* amorphous In-Ga-Zn oxide (In:Ga:Zn = 1:4:1), O atom (bonded to 1 In, 1 Ga and 1 Zn at 1.83 to 2.15 Å), defect-free, quenched sample 8: r2SCAN meta-GGA (remark: such values missed their lab check; a learned potential made the glass) quadrupole coupling C_Q of ¹⁷O 5.02 MHz, field-gradient asymmetry η 0.50
* amorphous In-Ga-Zn oxide (In:Ga:Zn = 1:2:1), O atom (bonded to 2 In and 2 Ga at 1.91 to 2.38 Å), defect-free, quenched sample 5: HSE06 on r2SCAN geometries (remark: such values missed their lab check; a learned potential made the glass) quadrupole coupling C_Q of ¹⁷O 3.97 MHz
* amorphous multicomponent oxide with In, Ga and Zn cations in a mole ratio of 2:3:1, O atom (bonded to 3 In and 1 Ga; 3.08 Å from the defect) at an O vacancy holding two H (charge +2; as one H on metal and a hydroxyl; the missing O was bonded to 1 In and 2 Ga; nearest metals Ga at 1.9 Å, In at 2.1 Å, Ga at 2.5 Å, In at 3.1 Å and Ga at 3.5 Å): HSE06 on r2SCAN geometries (remark: such values missed their lab check; a learned potential made the glass; the sign means little, as η is near 1) quadrupole coupling C_Q of ¹⁷O 2.80 MHz
* amorphous In-Ga-O with In:Ga = 2:1, O atom (bonded to 2 In and 1 Ga; 3.90 Å from the defect) at an O vacancy holding one H (charge +1; as H on metal; the missing O was bonded to 2 In and 1 Ga; nearest metals In at 1.9 Å, Ga at 2.0 Å, In at 2.5 Å, In at 3.4 Å and In at 3.4 Å): r2SCAN meta-GGA (remark: such values missed their lab check; a learned potential made the glass) quadrupole coupling C_Q of ¹⁷O 4.69 MHz, field-gradient asymmetry η 0.27
* amorphous In-Ga-Zn oxide (In:Ga:Zn = 3:2:1), O atom (bonded to 2 In, 1 Ga and 1 Zn; 2.79 Å from the defect) at interstitial H (charge -1; as H on metal; nearest metals Zn at 1.8 Å, In at 1.8 Å, In at 2.7 Å, Zn at 3.3 Å and Zn at 3.3 Å): HSE06 on r2SCAN geometries (remark: such values missed their lab check; a learned potential made the glass; usually not the lowest form at this charge) quadrupole coupling C_Q of ¹⁷O 1.56 MHz
* amorphous In-Ga-Zn oxide (In:Ga:Zn = 2:1:1), O atom (bonded to 3 In and 1 Zn; to 3 In without the defect; 3.55 Å from the defect) at interstitial H (charge -1; as a hydroxyl; nearest metals In at 2.4 Å, Ga at 2.5 Å, In at 2.8 Å, In at 2.8 Å and In at 3.2 Å): r2SCAN meta-GGA (remark: such values missed their lab check; a learned potential made the glass; it may ionize in a larger cell; metals trap two of the electrons, and in HSE06 such forms are almost never as stable as charge +1; includes a lasting rearrangement of the glass) quadrupole coupling C_Q of ¹⁷O 3.76 MHz, field-gradient asymmetry η 0.80
* amorphous In-Zn-O with In:Zn = 1:2, O atom (bonded to 1 In and 3 Zn; 3.56 Å from the defect) at an O vacancy (charge 0; the missing O was bonded to 2 In and 2 Zn; nearest metals In at 1.7 Å, Zn at 2.1 Å, Zn at 2.4 Å, In at 2.6 Å and Zn at 3.2 Å): LAK on r2SCAN geometries (remark: such values missed their lab check; a learned potential made the glass; it may ionize in a larger cell) quadrupole coupling C_Q of ¹⁷O -2.03 MHz
* amorphous multicomponent oxide with In, Ga and Zn cations in a mole ratio of 5:1:6, O atom (bonded to 2 In and 2 Zn; 2.38 Å from the defect) at interstitial H (charge -1; as H on metal; nearest metals Zn at 1.6 Å, Zn at 1.9 Å, In at 2.0 Å, Zn at 2.2 Å and In at 3.4 Å): HSE06 on r2SCAN geometries (remark: such values missed their lab check; a learned potential made the glass; usually not the lowest form at this charge) quadrupole coupling C_Q of ¹⁷O -3.00 MHz
* amorphous multicomponent oxide with In, Ga and Zn cations in a mole ratio of 1:1:2, O atom (bonded to 3 In and 1 Zn; 3.99 Å from the defect) at an O vacancy holding two H (charge +2; as one H on metal and a hydroxyl; the missing O was bonded to 1 In, 1 Ga and 2 Zn; nearest metals Zn at 2.0 Å, Zn at 2.0 Å, In at 2.2 Å, Ga at 2.4 Å and Zn at 3.4 Å): r2SCAN meta-GGA (remark: such values missed their lab check; a learned potential made the glass) quadrupole coupling C_Q of ¹⁷O -2.63 MHz, field-gradient asymmetry η 0.64
* amorphous In-Ga-O with In:Ga = 1:2, O atom (bonded to 2 In and 1 Ga; 3.66 Å from the defect) at an O vacancy holding two H (charge +2; as one H on metal and a hydroxyl; the missing O was bonded to 2 In and 1 Ga; nearest metals Ga at 1.9 Å, In at 2.3 Å, In at 2.4 Å, In at 3.4 Å and Ga at 3.5 Å): LAK on r2SCAN geometries (remark: such values missed their lab check; a learned potential made the glass; includes a lasting rearrangement of the glass) quadrupole coupling C_Q of ¹⁷O 5.25 MHz
* amorphous Ga-Zn-O with Ga:Zn = 1:1, O atom (bonded to 2 Ga and 2 Zn at 1.99 to 2.05 Å), defect-free, quenched sample 4: r2SCAN meta-GGA (remark: such values missed their lab check; a learned potential made the glass; the sign means little, as η is near 1) quadrupole coupling C_Q of ¹⁷O 2.39 MHz, field-gradient asymmetry η 0.92
* amorphous In-Ga-O with In:Ga = 1:5, O atom (bonded to 3 Ga; 2.81 Å from the defect) at an O vacancy (charge +2; the missing O was bonded to 3 Ga; nearest metals Ga at 1.8 Å, Ga at 2.0 Å, Ga at 2.3 Å, Ga at 2.5 Å and Ga at 3.2 Å): r2SCAN meta-GGA (remark: such values missed their lab check; a learned potential made the glass; includes a lasting rearrangement of the glass) quadrupole coupling C_Q of ¹⁷O 6.40 MHz, field-gradient asymmetry η 0.41
* amorphous multicomponent oxide with In, Ga and Zn cations in a mole ratio of 2:1:3, O atom (bonded to 1 Ga and 2 Zn; 2.94 Å from the defect) at interstitial H (charge -1; as H on metal; nearest metals Ga at 1.6 Å, Zn at 1.9 Å, Zn at 3.1 Å, In at 3.2 Å and In at 3.3 Å): r2SCAN meta-GGA (remark: such values missed their lab check; a learned potential made the glass; usually not the lowest form at this charge; includes a lasting rearrangement of the glass) quadrupole coupling C_Q of ¹⁷O 3.59 MHz, field-gradient asymmetry η 0.46
* amorphous In-Zn oxide (In:Zn = 1:5), O atom (bonded to 3 Zn; to 4 Zn without the defect; 2.44 Å from the defect) at an O vacancy (charge 0; the missing O was bonded to 4 Zn; nearest metals Zn at 1.6 Å, Zn at 1.8 Å, Zn at 1.8 Å, Zn at 2.2 Å and Zn at 2.7 Å): HSE06 on r2SCAN geometries (remark: such values missed their lab check; a learned potential made the glass; it may ionize in a larger cell; the sign means little, as η is near 1) quadrupole coupling C_Q of ¹⁷O -2.94 MHz
* amorphous Ga-Zn oxide (Ga:Zn = 1:2), O atom (bonded to 4 Zn; 3.14 Å from the defect) at interstitial H (charge -1; as H on metal; nearest metals Zn at 1.6 Å, Ga at 2.9 Å, Zn at 3.0 Å, Zn at 3.2 Å and Ga at 3.4 Å): LAK on r2SCAN geometries (remark: such values missed their lab check; a learned potential made the glass; usually not the lowest form at this charge) quadrupole coupling C_Q of ¹⁷O -0.94 MHz
* low-density amorphous InGaZnO$_4$ (5.24 g/cm³), O atom (bonded to 1 In, 1 Ga and 1 Zn; 2.32 Å from the defect) at an O vacancy with one H 2.1 Å away (charge -1; as H on metal; the missing O was bonded to 2 Ga and 1 Zn; the metals nearest to the vacant site are Ga at 1.4 Å, Ga at 1.4 Å, Zn at 1.9 Å, Ga at 3.8 Å and In at 3.8 Å): LAK on r2SCAN geometries (remark: such values missed their lab check; a learned potential made the glass; metals trap two of the electrons, and in HSE06 such forms are almost never as stable as charge +1) quadrupole coupling C_Q of ¹⁷O -6.59 MHz
* amorphous In-Zn oxide (In:Zn = 1:1), O atom (bonded to 4 In; 3.73 Å from the defect) at interstitial H (charge -1; as H on metal; nearest metals In at 1.9 Å, Zn at 2.0 Å, In at 2.2 Å, In at 3.0 Å and In at 3.4 Å): HSE06 on r2SCAN geometries (remark: such values missed their lab check; a learned potential made the glass; usually not the lowest form at this charge; includes a lasting rearrangement of the glass) quadrupole coupling C_Q of ¹⁷O 3.17 MHz
* amorphous multicomponent oxide with In, Ga and Zn cations in a mole ratio of 10:1:1, O atom (bonded to 2 In and 1 Ga; 3.31 Å from the defect) at an O vacancy holding one H (charge -1; as H on metal; the missing O was bonded to 4 In; nearest metals In at 2.0 Å, In at 2.0 Å, In at 2.5 Å, In at 2.5 Å and Zn at 3.4 Å): r2SCAN meta-GGA (remark: such values missed their lab check; a learned potential made the glass; it may ionize in a larger cell; metals trap two of the electrons, and in HSE06 such forms are almost never as stable as charge +1) quadrupole coupling C_Q of ¹⁷O 3.44 MHz, field-gradient asymmetry η 0.68
* amorphous In-Ga oxide (In:Ga = 1:1), O atom (neighbours In at 2.06 Å (which has 5 O), In at 2.10 Å (5 O), In at 2.17 Å (5 O); 2.94 Å from the defect) at interstitial H (charge -1; as H on metal; nearest metals In at 1.8 Å, In at 2.0 Å, Ga at 3.1 Å, Ga at 3.5 Å and Ga at 3.7 Å): LAK on r2SCAN geometries (remark: such values missed their lab check; a learned potential made the glass; usually not the lowest form at this charge) quadrupole coupling C_Q of ¹⁷O 3.53 MHz, field-gradient asymmetry η 0.65
* amorphous multicomponent oxide with In, Ga and Zn cations in a mole ratio of 5:1:3, O atom (bonded to 2 In and 2 Zn; 2.59 Å from the defect) at interstitial H (charge -1; as H on metal; nearest metals In at 1.8 Å, In at 1.9 Å, Zn at 2.7 Å, Zn at 3.4 Å and In at 3.4 Å): LAK on r2SCAN geometries (remark: such values missed their lab check; a learned potential made the glass; usually not the lowest form at this charge; includes a lasting rearrangement of the glass) quadrupole coupling C_Q of ¹⁷O -0.79 MHz
* amorphous In-Zn-O with In:Zn = 1:3, O atom (bonded to 1 In and 3 Zn; 2.79 Å from the defect) at interstitial H (charge +1; as a hydroxyl; nearest metals Zn at 2.3 Å, Zn at 2.5 Å, In at 2.6 Å, In at 2.9 Å and Zn at 2.9 Å): LAK on r2SCAN geometries (remark: such values missed their lab check; a learned potential made the glass; includes a lasting rearrangement of the glass) quadrupole coupling C_Q of ¹⁷O 2.22 MHz
* amorphous In-Ga-Zn oxide (In:Ga:Zn = 3:1:1), O atom (bonded to 1 In, 1 Ga and 1 Zn at 1.83 to 2.16 Å), defect-free, quenched sample 6: HSE06 on r2SCAN geometries (remark: such values missed their lab check; a learned potential made the glass) quadrupole coupling C_Q of ¹⁷O 3.06 MHz
* amorphous Ga-Zn-O with Ga:Zn = 2:1, O atom (bonded to 1 Ga and 3 Zn; 3.40 Å from the defect) at interstitial H (charge -1; as H on metal; nearest metals Zn at 1.7 Å, Ga at 1.7 Å, Ga at 2.8 Å, Ga at 3.0 Å and Ga at 3.4 Å): LAK on r2SCAN geometries (remark: such values missed their lab check; a learned potential made the glass; usually not the lowest form at this charge) quadrupole coupling C_Q of ¹⁷O 2.17 MHz
* amorphous In-Ga-Zn oxide (In:Ga:Zn = 1:3:6), O atom (bonded to 2 Ga and 2 Zn; to 1 Ga and 2 Zn without the defect; 2.64 Å from the defect) at interstitial H (charge -1; as H on metal; nearest metals Zn at 1.6 Å, Zn at 1.8 Å, Ga at 2.5 Å, Zn at 3.1 Å and Zn at 3.3 Å): r2SCAN meta-GGA (remark: such values missed their lab check; a learned potential made the glass; usually not the lowest form at this charge) quadrupole coupling C_Q of ¹⁷O -2.24 MHz, field-gradient asymmetry η 0.54